Q: What does r2SCAN give for Hf5Se4 [I4/m, no. 87]?
A: The compression modulus is 95 GPa.

Task: estimate the r2SCAN result for V3Mg4NaO12 [I-42d, no. 122].
Answer: bulk modulus divided by modulus of rigidity 2.04, speed of sound (longitudinal) 7.55 km s⁻¹, shear sound velocity 4.11 km s⁻¹, average sound speed v_avg 4.59 km s⁻¹, T_Debye 609 K and κ_min 1.7 W/(m·K)

Task: estimate the r2SCAN result for SrTiPd2 [P4/mmm].
Answer: avg. Bader charge (Sr) 1.23 e, avg. Bader charge (Ti) 1.49 e and avg. Bader charge (Pd) -1.36 e

Q: What does r2SCAN+rVV10 give for C22H20N2O8 [P-1, no. 2]?
A: The linear pressure coefficient of Eg is -70.1 meV/GPa, the calculated derivative of the band gap with respect to ln V is 1.08 eV, the calculated aV (lowest direct gap) is 1.10 eV and the bulk modulus of elasticity is 15.4 GPa.

Q: What does r2SCAN shifted to the HSE06 gap give for Ba4SrH10 [R-3m]?
A: The calculated absorption edge offset above Eg is 1.11 eV, the absorption threshold for vertical transitions at α = 10 μm⁻¹ is 4.11 eV, the direct contribution to the absorption coefficient at 589 nm is 0.00 per μm and the ideal PCE at 0.5 μm absorber thickness (direct transitions only) is 1.8 %.

Q: What does r2SCAN give for Ga8CoEr2 [P4/mmm, no. 123]?
A: The reflectivity (450 nm) is 62 %, the reflectivity (550 nm) is 63 %, the reflectivity (633 nm) is 64 % and the reflectivity (650 nm) is 64 %.

Q: What does r2SCAN give for Hf2ScN3 [P-3m1, no. 164]?
A: The absorption cross section per unit volume of a small sphere in water from 400 to 700 nm is 58 μm²/μm³ and the absorption cross section per unit volume of a small sphere in water from 700 to 1350 nm is 1.3 μm²/μm³.

Task: estimate the r2SCAN+U result for Ni2BiSmO6 [R3, no. 146].
Answer: electron band mass 0.54 m_0

Task: estimate the r2SCAN result for InGa8 [I4/mmm].
Answer: CIE L* 97, color coordinate a* 0.00, b* 0.00 and CIELAB chroma C* 0.00

Task: estimate the r2SCAN+rVV10 result for TlNpSnBr6 [P-31c].
Answer: formation energy per atom -1.3 eV per atom

Q: What does r2SCAN+U give for Cu2F3 [P-1]?
A: The formation energy per atom is -1.6 eV per atom.

Task: estimate the r2SCAN result for Gd2Co7B3 [P6/mmm].
Answer: avg. Bader charge (Gd) 1.45 e, avg. Bader charge (Co) -0.20 e and avg. Bader charge (B) -0.50 e